| Formula | Symmetry | Functional | Remark | Enthalpy of mixing ΔH_mix from the Fm-3m end members CaO and CaSe [meV atom⁻¹] |
|---|---|---|---|---|
| Ca4Se3O | Pm-3m | WC | doubtful: it includes the strain energy of another functional's geometry | 261.7 |